{"compound": "ordered Ba₀.₅Sr₀.₅", "space_group": "Pm3̄m", "method": "revPBE", "density of states N(E) averaged over approximately E_F ± 0.4 eV [states/eV per atom]": 1.470}
{"compound": "Mg₂AgAuSb₂", "space_group": "P4̄m2", "method": "optB88-vdW", "density of states N(E) averaged over approximately E_F ± 0.4 eV [states/eV per atom]": 0.155}
{"compound": "AlB2-type NbB2", "space_group": "P6/mmm", "method": "vdW-DF-C09", "remark": "doubtful", "density of states N(E) averaged over approximately E_F ± 0.4 eV [states/eV per atom]": 0.322}
{"compound": "YAg", "space_group": "R3̄m", "method": "LDA (VWN)", "density of states N(E) averaged over approximately E_F ± 0.4 eV [states/eV per atom]": 0.818}
{"compound": "TaTiC₂", "space_group": "P4/nmm", "system": "m/n superlattice, m = 2, n = 2", "method": "DFT (PBE)", "density of states N(E) averaged over approximately E_F ± 0.4 eV [states/eV per atom]": 0.264}
{"compound": "NiOsAl2", "space_group": "P4/mmm", "method": "rSCAN", "density of states N(E) averaged over approximately E_F ± 0.4 eV [states/eV per atom]": 0.261}
{"compound": "TaW", "space_group": "P4/mmm", "system": "m/n superlattice, m = 3, n = 3", "method": "WC", "density of states N(E) averaged over approximately E_F ± 0.4 eV [states/eV per atom]": 0.657}
{"compound": "NbMo", "space_group": "P4/nmm", "system": "4 + 4 superlattice", "method": "DFT (PBEsol)", "density of states N(E) averaged over approximately E_F ± 0.4 eV [states/eV per atom]": 0.699}
{"compound": "Mg₃PbSe₄", "space_group": "Pm3̄m", "method": "DFT (PBEsol)", "density of states N(E) averaged over approximately E_F ± 0.4 eV [states/eV per atom]": 0.050, "isotropic shear modulus μ (Hill approximation) [GPa]": 36.38, "Young's modulus E in the Hill approximation [GPa]": 90.85, "highest Γ-point phonon frequency of the simulation cell [cm⁻¹]": 168.2, "mixing energy relative to PbSe and MgSe in the Fm3̄m structure [meV atom⁻¹]": 108.6, "Poisson's ratio (Voigt–Reuss–Hill average)": 0.249}
{"compound": "HfNbC₂", "space_group": "P4/mmm", "system": "m/n superlattice, m = 1, n = 1", "method": "DFT (PBE)", "density of states N(E) averaged over approximately E_F ± 0.4 eV [states/eV per atom]": 0.288}
{"compound": "ZnTe", "space_group": "P6₃/mmc", "method": "DFT (PBEsol)", "density of states N(E) averaged over approximately E_F ± 0.4 eV [states/eV per atom]": 0.319, "isotropic shear modulus μ (Hill approximation) [GPa]": 12.56, "Young's modulus E in the Hill approximation [GPa]": 35.36, "highest Γ-point phonon frequency of the simulation cell [cm⁻¹]": 147.0, "E − E_WZ [meV atom⁻¹]": 253.0, "Poisson's ratio (Voigt–Reuss–Hill average)": 0.408, "measured": "ZnTe (F-43m): shear modulus 23.5 GPa, Young's modulus 61.1 GPa, Poisson's ratio 0.3"}
{"compound": "alpha-Mg", "method": "r2SCAN+D4", "density of states N(E) averaged over approximately E_F ± 0.4 eV [states/eV per atom]": 0.366}
{"compound": "L12 CuPd₃", "method": "LAK", "density of states N(E) averaged over approximately E_F ± 0.4 eV [states/eV per atom]": 0.809}
{"compound": "Au", "space_group": "Fm-3m", "method": "r2SCAN meta-GGA", "density of states N(E) averaged over approximately E_F ± 0.4 eV [states/eV per atom]": 0.290}
{"compound": "Ni₂RuGa₃", "space_group": "P3̄m1", "method": "DFT (PBEsol)", "density of states N(E) averaged over approximately E_F ± 0.4 eV [states/eV per atom]": 0.546, "highest Γ-point phonon frequency of the simulation cell [cm⁻¹]": 253.1}
{"compound": "Lu3TiH8", "space_group": "Pm-3m", "method": "DFT (PBEsol)", "density of states N(E) averaged over approximately E_F ± 0.4 eV [states/eV per atom]": 0.222, "isotropic shear modulus μ (Hill approximation) [GPa]": 68.28, "Young's modulus E in the Hill approximation [GPa]": 169.1, "highest Γ-point phonon frequency of the simulation cell [cm⁻¹]": 1256, "Poisson's ratio (Voigt–Reuss–Hill average)": 0.239, "longitudinal wave velocity of the polycrystalline aggregate [km/s]": 4.796}